Compound, System, Method, Remark, Result
carbon-depositing step CH3C(C)C* → CH3CC* + C* on the (0001) face of ruthenium, -, harmonic transition-state theory on optB88-vdW//rev-vdW-DF2, the same calculation in rev-vdW-DF2 missed its lab check on barriers, log₁₀ of the forward rate constant kf (s⁻¹) at 200 °C 5.1; log₁₀ of the forward rate constant kf (s⁻¹) at 300 °C 6.5; log₁₀ of the forward rate constant kf (s⁻¹) at 400 °C 7.6; log10 of the backward rate constant in site⁻¹ s⁻¹ at 300 °C and unit coverages 3.6
the reaction HCOOH* + O* → HCOO* + OH* on Mo(110), -, harmonic transition-state theory on optB88-vdW//rev-vdW-DF2, the same calculation in rev-vdW-DF2 missed its lab check on barriers, "lg(kf/s⁻¹) at 200 °C, site-normalised, unit coverages 10.4; lg(kf/s⁻¹) at 300 °C, site-normalised, unit coverages 10.8; lg(kf/s⁻¹) at 400 °C, site-normalised, unit coverages 11.1; log10 of the backward rate constant in site⁻¹ s⁻¹ at 300 °C and unit coverages 10.7"
*CH3NH2 → *CH2NH2 + *H on RuAl(100) (Al-terminated), -, harmonic transition-state theory on RPBE//rev-vdW-DF2, the program warned about an electronic state, log₁₀ of the forward rate constant kf (s⁻¹) at 200 °C -3.3; log₁₀ of the forward rate constant kf (s⁻¹) at 300 °C -0.6; log₁₀ of the forward rate constant kf (s⁻¹) at 400 °C 1.3
the reaction CCHCHCHC* → CHCHC* + CHC* on Al-terminated Al3Ta(110), -, harmonic transition-state theory on RPBE//rev-vdW-DF2, -, log₁₀ of the forward rate constant kf (s⁻¹) at 200 °C -4.7; log₁₀ of the forward rate constant kf (s⁻¹) at 300 °C -1.6; log₁₀ of the forward rate constant kf (s⁻¹) at 400 °C 0.6; log10 of the backward rate constant in site⁻¹ s⁻¹ at 300 °C and unit coverages 2.1
reaction IrO(cod)* → Ir(cod)* + O* on Ir(211), "cod: 1,5-cyclooctadiene", harmonic transition-state theory on RPBE//rev-vdW-DF2, -, log₁₀ of the forward rate constant kf (s⁻¹) at 200 °C 10.9; log₁₀ of the forward rate constant kf (s⁻¹) at 300 °C 11.4; log₁₀ of the forward rate constant kf (s⁻¹) at 400 °C 11.7; log10 of the backward rate constant in site⁻¹ s⁻¹ at 300 °C and unit coverages 2.3
CHC(O)O* dissociation to CHCO* + O* at the (111) surface of copper, -, harmonic transition-state theory on RPBE//rev-vdW-DF2, -, log₁₀ of the forward rate constant kf (s⁻¹) at 200 °C 8.5; log₁₀ of the forward rate constant kf (s⁻¹) at 300 °C 9.3; log₁₀ of the forward rate constant kf (s⁻¹) at 400 °C 9.9; log10 of the backward rate constant in site⁻¹ s⁻¹ at 300 °C and unit coverages 8.2
Ni(CH2CHCH2)* → Ni(CH2CHCH)* + H* on Al/Ni-terminated NiAl(110), -, harmonic transition-state theory on r2SCAN+rVV10//rev-vdW-DF2, the same calculation in rev-vdW-DF2 missed its lab check on barriers, log₁₀ of the forward rate constant kf (s⁻¹) at 200 °C 1.0; log₁₀ of the forward rate constant kf (s⁻¹) at 300 °C 2.9; log₁₀ of the forward rate constant kf (s⁻¹) at 400 °C 4.3; log10 of the backward rate constant in site⁻¹ s⁻¹ at 300 °C and unit coverages 6.2
HN(CH3)2* → N(CH3)2* + H* on N/Ti-terminated TiN(100), -, harmonic transition-state theory on RPBE//rev-vdW-DF2, -, log₁₀ of the forward rate constant kf (s⁻¹) at 200 °C 2.4; log₁₀ of the forward rate constant kf (s⁻¹) at 300 °C 4.2; log₁₀ of the forward rate constant kf (s⁻¹) at 400 °C 5.5; log10 of the backward rate constant in site⁻¹ s⁻¹ at 300 °C and unit coverages 6.8; log₁₀ of the surface reaction probability per collision from the gas phase at 300 °C -11.7
reaction C2H2* → 2 CH* on Mo/Si-terminated tetragonal MoSi2(110), -, harmonic transition-state theory on r2SCAN+rVV10//rev-vdW-DF2, the same calculation in rev-vdW-DF2 missed its lab check on barriers, log₁₀ of the forward rate constant kf (s⁻¹) at 200 °C -3.8; log₁₀ of the forward rate constant kf (s⁻¹) at 300 °C -0.8; log₁₀ of the forward rate constant kf (s⁻¹) at 400 °C 1.3; log10 of the backward rate constant in site⁻¹ s⁻¹ at 300 °C and unit coverages -10.9; log₁₀ of the surface reaction probability per collision from the gas phase at 300 °C 0.0
the reaction Rh(chd)* → Rh(cyclo[CH2CHCHCHCHCH])* + H* on Rh(111), "chd: 1,3-cyclohexadiene", harmonic transition-state theory on rev-vdW-DF2, this method missed its lab check on barriers, log₁₀ of the forward rate constant kf (s⁻¹) at 200 °C 6.8; log₁₀ of the forward rate constant kf (s⁻¹) at 300 °C 7.7; log₁₀ of the forward rate constant kf (s⁻¹) at 400 °C 8.3; log10 of the backward rate constant in site⁻¹ s⁻¹ at 300 °C and unit coverages 3.4
reaction Al(C2H5)(acac)* → Al(acac)* + C2H5* on Al/Sc-terminated Al3Sc(111), acac: acetylacetonate, harmonic transition-state theory on RPBE//rev-vdW-DF2, -, log₁₀ of the forward rate constant kf (s⁻¹) at 200 °C 7.5; log₁₀ of the forward rate constant kf (s⁻¹) at 300 °C 8.5; log₁₀ of the forward rate constant kf (s⁻¹) at 400 °C 9.2; log10 of the backward rate constant in site⁻¹ s⁻¹ at 300 °C and unit coverages 6.6
W(CH3)(ads) → W(CH2)(ads) + H(ads) on Si-terminated tetragonal WSi2(112), -, harmonic transition-state theory on RPBE//rev-vdW-DF2, "the barrier may be too low, as DFT didn't follow the whole path", log₁₀ of the forward rate constant kf (s⁻¹) at 200 °C 2.9; log₁₀ of the forward rate constant kf (s⁻¹) at 300 °C 4.5; log₁₀ of the forward rate constant kf (s⁻¹) at 400 °C 5.5; log10 of the backward rate constant in site⁻¹ s⁻¹ at 300 °C and unit coverages 6.2